DFT results

Calculations on the Cs + Pt system (two neutral atoms in free space) (lowest state found, a positive value means Pt is the positive end of the dipole) with scalar-relativistic r2SCAN yield a dipole moment (0.4 Å apart) of -3.02 D, a dipole moment (0.45 Å apart) of -3.92 D, a dipole moment (0.5 Å apart) of -1.42 D, a dipole moment (0.6 Å apart) of -3.60 D, a dipole moment (0.7 Å apart) of -2.71 D and a dipole moment (0.8 Å apart) of -0.52 D. With harmonic transition-state theory on r2SCAN+rVV10//rev-vdW-DF2, we obtain for Al(CH3)F* dissociation into AlF* and CH3* on the Al/Ni-terminated NiAl(110) surface (remark: the same calculation in rev-vdW-DF2 missed its lab check on barriers) a log10 of the forward rate constant in s⁻¹ (200 °C) of 2.7, a log10 of the forward rate constant in s⁻¹ (300 °C) of 4.3, a log10 of the forward rate constant in s⁻¹ (400 °C) of 5.5 and a log10 of the backward rate constant in s⁻¹ (300 °C, per site at unit coverages) of 10.5. Calculations on the gas-phase reaction V(OEt)4 → V(OH)(OEt)3 + C2H4 with transition-state theory on PBE0-D3(BJ) (remark: not checked against measurements) yield a log10 of the high-pressure rate constant in s⁻¹ (200 °C) of -14.7, a log10 of the high-pressure rate constant in s⁻¹ (300 °C) of -9.8 and a log10 of the high-pressure rate constant in s⁻¹ (400 °C) of -6.3. Calculations on the initial uptake of MoCl5 after the inhibitor hexafluoroacetylacetone (enol) (100 Pa; a layer with a one-molecule gap in each cell wherever it stays) on bare Mo(110) versus amorphous Si3N4 with 4.3 NH2 and 4.3 NH per nm² (precursor at 10 Pa) with transition-state theory on optB88-vdW//r2SCAN+rVV10 (no better than guessing on published processes) (remark: r2SCAN+rVV10 missed its lab check on sticking probabilities; first steps on ideal surfaces, not a film's selectivity; one patch of a glass that a learned potential made; the slab has a lower form; this approach missed its lab check on selectivity; uptake on Mo(110) may be too high; uptake on Si3N4 is rough) yield a log10 of the uptake rate on Mo(110) over that on Si3N4 (250 °C) of 2.6, a log10 of the uptake rate on Mo(110) over that on Si3N4 (400 °C) of 3.1 and a log10 of the uptake rate on Mo(110) over that on Si3N4 (550 °C) of 3.4. With scalar-relativistic PBE0, we obtain for the P + Ba system (two neutral atoms in free space) (lowest electronic state found, classical scattering, repulsive part of the potential, vs. center-of-mass energy) (remark: not checked against measurements) a momentum-transfer cross section (at 100 eV) of 4.71 Å², a momentum-transfer cross section (at 300 eV) of 2.75 Å², a momentum-transfer cross section (at 1000 eV) of 1.33 Å² and a momentum-transfer cross section (at 3000 eV) of 0.634 Å². With optB88-vdW//r2SCAN+rVV10, we obtain for bis(cyclopentadienyl)ruthenium adsorbed on clean Mo(110) (1.12 nm² supercell) (remark: not checked against measurements; crowded by its periodic images; the adsorbed molecule has a nearly broken bond) a molecular adsorption energy (negative if bound) of -3.51 eV. Calculations on the gas-phase dissociative electron attachment e⁻ + CH2OMe → OCH3⁻ + CH2 (parent molecule: methoxymethyl radical) with B2GP-PLYP-D3(BJ)//ωB97X-D3(BJ) (remark: not checked against measurements) yield a thermochemical threshold energy at 0 K of 2.62 eV. Calculations on a self-supporting film (orientation (100), thickness 0.73 nm) of intermetallic PtAl [P213, No. 198] (6-atomic-layer slab, Al/Pt termination on both sides, each cut 0.92 Å above the adjacent Al/Pt layer) with r²SCAN (remark: this method missed its lab check on elements' work functions) yield a work function of 4.57 eV. With r2SCAN+rVV10, we obtain for a shorted capacitor of tetragonal (P4mm) PbZr0.5Ti0.5O3 (001) between NiO2-ended LaNiO3(001) electrodes (17 cation planes thick, ending in PbO, ordered alloy, cubic perovskite LaNiO3 strained to fit the film, abrupt single-domain model) (remark: not checked against measurements) a mean out-of-plane polar cation-anion offset in the bulk of 0.42 Å. Calculations on the reaction Hf-O + NH3 → Hf-NH2 + H-O of one molecule with one Hf-O bond in amorphous HfSiO4 (at the bond with the lowest transition state found) with rev-vdW-DF2 on r2SCAN+rVV10 geometries (remark: barely checked against measurements; a learned potential made the glass; probably about 0.2 eV too low, to judge by coupled cluster on molecules; the search is unsure in glasses with a metal; the attacked bond doesn't fully break; includes the molecule's move from another atom, where it may react more easily) yield an activation barrier (from the molecule's lowest state beside the bond) of 0.46 eV. Calculations on interstitial Ru in diamond cubic Si [Fd-3m] (charge -1, spin 1/2, about D2d symmetry, nucleus: Si with 4 Si at 2.36 Å, 6.09 Å from the atom with the most spin, mean of 8 alike) with DD-PBE0 on HSE06 geometries (remark: the isotropic part lacks core polarization) yield an isotropic ²⁹Si hyperfine coupling a of 3.17 MHz and an axial ²⁹Si hyperfine coupling b (A∥ = a + 2b) of -0.36 MHz. Calculations on substitutional palladium on the aluminum site (Pd_Al) in alpha-aluminum(III) oxide with r2SCAN with HSE06 band edges yield a highest stable charge of 1 e and a lowest stable charge of -3 e.